Computed values

r2SCAN+rVV10 gives a free-standing (10-10) film of 6 cation layers cut from wurtzite (P63mc) ZnO (2×1 cell, bare, doped with 1 Ga for Zn and 1 N for O per 34 Å² cell, dopants in the second cation layer) (remark: not checked against measurements) a solution energy (taking up β-Ga2O3 and NH3 and giving off wurtzite ZnO and H2O) of 1.461 eV per Ga and a change on doping in the vacuum-level step (face near the dopants minus far face) of -0.15 eV.